formula; space group; system; method; remark; surface formation energy [J/m^2]
wurtzite-derived Mg2SbN3; Cmc21; (110) surface, 10.2 Å film; HISS+SOC; doubtful: it includes the strain energy of another functional's geometry; 1.92
(100)-oriented Sc3Se2S surface; Immm; 7.5 Å slab; r²SCAN+SOC; -; 0.98